Q: What does PBEsol give for ZrTi2PdSi4 [Pm]?
A: The volume is 15 Å³ per atom.

Task: estimate the MACE-MPA-0 (machine-learned potential) result for Hf3Zr3C2N2 [R3] (2 + 2 superlattice).
Answer: volume 15 Å³ per atom

Q: What does PBE give for ordered Si0.5Ge0.5C3 [P-4m2] (1/1 SL)?
A: The volume is 8 Å³ per atom.

Q: What does PBEsol give for PbSi2Ge3 [Imm2]?
A: The volume is 24 Å³ per atom.

Task: estimate the PBE result for CoPt [P4/mmm] (3/3 SL).
Answer: volume 13 Å³ per atom

Task: estimate the PET-OMat-S (machine-learned potential) result for CoGe2NiSi2 [P4/mmm] (2/2 SL).
Answer: volume 14 Å³ per atom

Task: estimate the PBEsol result for Fe2PSi [Pmc21].
Answer: volume 11 Å³ per atom

Q: What does LDA give for Mo2OP2 [R-3m]?
A: The volume is 17 Å³ per atom.